Simulation summary

compound & space group & system & method & remark & ⁹¹Zr nuclear quadrupole coupling constant (NQCC) [MHz] & atomic spin population (Voronoi partitioning) [electrons] \\
\hline
monoclinic ZrO$_2$ & - & complex formed by an Y-for-Zr substitution and a La-for-Zr substitution, charge -1, spin 1/2, about C1 symmetry, nucleus: Zr with 7 O at 2.04 to 2.34 Å, 4.02 Å from the atom with the most spin & PBEsol on HSE06 geometries & this charge is never the stable one & 28.7 & 0.007 \\
ZrHfO$_4$ & Pc & complex formed by an O vacancy and a La-for-Hf substitution, polar orthorhombic phase, Hf and Zr in alternate (001) planes, charge 0, spin 1/2, on the O site with 2 Hf and 1 Zr at a mean 2.11 Å, about C1 symmetry, nucleus: Zr with 6 O at 2.04 to 2.23 Å, with the most spin & PBEsol on HSE06 geometries & - & -50.5 & 0.285 \\